NiC4N2H8O4 (space group C2/m, no. 12)
functional: vdW-DF
largest spin moment on one atom: 1.562 μB

TaTi2Ni3Al18 (space group C2, no. 5)
functional: hybrid DFT (HSE06)
volume: 14.9 Å³ per atom

Cu4LaSb3O4S2Se2 (space group I4mm, no. 107)
functional: SevenNet-l3i5+D3(BJ) (machine-learned potential)
formation energy: -1.06 eV per atom

RuPt4NiGe4 (space group Amm2, no. 38), neutral missing Ge atom (next to 1 Ni and 6 Pt), 30-atom host supercell
functional: DFT (r2SCAN)
density of states within about 0.4 eV of the Fermi level: 0.419 states/eV per atom

FeRhS4 (space group P21/c), (010) surface, 11.0 Å film
functional: DFT (r2SCAN)
mean distance to the nearest neighbour: 2.199 Å
distance between the film's outermost nuclei: 9.670 Å
shortest distance between two atoms: 2.145 Å

MgPbSnSe3 (space group P3m1), (11-20) surface, 8.3 Å film
functional: DFT (PBEsol)
electron affinity: 3.65 eV

Rb4AuICl2 (space group P2/m, no. 10), Br-on-Cl substitution (site 2 of 2), on 1 of 8 sublattice sites
functional: hybrid DFT (HSE06)
computed widest gap near the Fermi level: 3.725 eV
computed gap between filled and empty levels: 3.725 eV

Co2PtNi2Al3 (space group Cmmm, no. 65), neutral missing Ni atom, 32-atom host supercell
functional: hybrid DFT (HSE06)
density of states within about 0.4 eV of the Fermi level: 0.411 states/eV per atom

PtPd3 (space group I4/mmm), neutral H interstitial, 32-atom cell, Pd-rich
functional: SevenNet-l3i5 (machine-learned potential)
formation energy: 0.27 eV

Re2SSeTe2 (space group P-1)
functional: DFT (r2SCAN)
electron effective mass: 1.36 electron masses

Pb4CdTeSSe3 (space group Pm, no. 6)
functional: GAM
electron effective mass: 0.18 electron masses

Ba3Zr2TaO9 (space group P-3m1), N substituting for O (next to 2 Zr), 1 in 18
functional: r²SCAN+rVV10
density of states within about 0.4 eV of the Fermi level: 0.148 states/eV per atom

Mo4CoGaSe8 (space group F-43m, no. 216)
functional: DFT (r2SCAN)
density of states within about 0.4 eV of the Fermi level: 0.322 states/eV per atom
spin polarisation near the Fermi level: -84.60 %
largest spin moment on one atom: 1.325 μB

InGa2Al2Sb5(0 1 0) slab (space group Cm, no. 8), 8.8-Å-thick slab
functional: DFT (r2SCAN)
computed band gap: 0.99 eV

silicon ditelluride (space group P41212, no. 92)
functional: hybrid DFT (HSE06)
formation energy: -0.03 eV per atom

BaTa2O6 (space group P-31m), Ru substituting for Ta, 16.7% Ru
functional: MVS
net spin moment of the cell: 3.004 μB
largest spin moment on one atom: 2.200 μB

HfTiAsP (space group P63mc, no. 186)
functional: HLE17
density of states within about 0.4 eV of the Fermi level: 0.445 states/eV per atom

Sc3RhCu2 (space group P-3m1), (10-10) surface, 7.8 Å film
functional: DFT (r2SCAN)
surface energy: 1.66 J/m²

NbMn8Ru3 (space group P3m1, no. 156), neutral Mn on the Ru site (next to 12 Mn, 1 Nb and 3 Ru), 36-atom host supercell
functional: r²SCAN+rVV10
remark: doubtful
density of states within about 0.4 eV of the Fermi level: 0.977 states/eV per atom
spin polarisation near the Fermi level: 4.87 %
largest spin moment on one atom: 3.611 μB

Mg2VI6 (space group C2/m, no. 12), nanosheet, 1-layer
functional: HSE12
ionization energy: 6.85 eV

La3IrIn3Sn2 (space group P31m), neutral In vacancy, 27-atom cell
functional: hybrid DFT (HSE06)
density of states within about 0.4 eV of the Fermi level: 0.336 states/eV per atom

TaTe4 (space group C2/c), Mg substituting for Ta, 1 in 6
functional: hybrid DFT (HSE06)
remark: doubtful: it includes the strain energy of another functional's geometry
substitution energy: 0.29 eV

Hf3ZrTi2N6 (space group P4/mmm, no. 123), neutral Zr on the Ti site, 48-site supercell, all Δμ = 0 relative to the elemental phases
functional: hybrid DFT (HSE06)
remark: doubtful: it includes the strain energy of another functional's geometry
formation energy: -0.24 eV

M-yttrium orthoniobate, H-on-O substitution (4-fold site), on 1 of 16 sublattice sites
functional: DFT (LDA)
net spin moment of the cell: 1 μB
largest spin moment on one atom: 0.494 μB

CoPtCu(1 1 0) slab (space group P4mm, no. 99), 7.6-Å-thick slab
functional: DFT (PBEsol)
computed band gap: 0.00 eV

Pd8Sn (space group I4/mmm)
functional: DFT (r2SCAN)
lattice constant a: 8.368 Å
lattice constant c: 3.966 Å
density: 11.60 g/cm³
mean distance to the nearest neighbour: 2.782 Å
mean distance from Pd to its 12 nearest neighbours: 2.794 Å

Ni2InSn2(1 0 0) slab (space group Pmmn, no. 59), 6.6-Å-thick slab
functional: DFT (PBEsol)
work function: 4.49 eV

Zr4C2SbAs (space group P-6m2, no. 187), Pb-on-As substitution, on 1 of 4 sublattice sites
functional: r²SCAN-L
remark: doubtful: it includes the strain energy of another functional's geometry
substitution energy: 2.51 eV

ordered Hf0.25Zr1.75S (space group Cmc21, no. 36), two widely spaced dopants
functional: hybrid DFT (HSE06)
density of states within about 0.4 eV of the Fermi level: 0.345 states/eV per atom

Mg2Cd2HgTe5(1 0 0) slab (space group Imm2, no. 44), 6.9-Å-thick slab
functional: DFT (PBEsol)
electron affinity: 3.66 eV

Zr3FeCu(1 0 0) slab (space group C2/m, no. 12), 15.7-Å-thick slab
functional: DFT (PBEsol)
density of states within about 0.2 eV of the Fermi level: 0.990 states/eV per atom

VNiGe (space group Pnma), (001) surface, 3.5 Å film
functional: OFR2
remark: doubtful: it includes the strain energy of another functional's geometry
surface energy: 1.91 J/m²